Hf2PdSi2 [P4/mbm, no. 127] by HSE06 hybrid DFT -> computed energy gap 0.00 eV
C16H18Se2 [P-1, no. 2] by r²SCAN+rVV10 -> energy above the convex hull 114 meV per atom, cohesive energy of the solid 4.79 eV per atom, density ρ 1.76 g cm⁻³
PH4Br [P4/nmm, no. 129] by r²SCAN+rVV10 shifted to the HSE06 gap -> long-wavelength limit of the optical refractive index n∞ 1.92, optical permittivity ε_opt 3.70, n(589 nm) 1.97, double refraction at long wavelengths 0.032, birefringence Δn at 589 nm 0.036, Abbe no. 27
Cu6AuZn12 [R-3, no. 148] by r2SCAN meta-GGA -> N(EF) 0.23 per eV per atom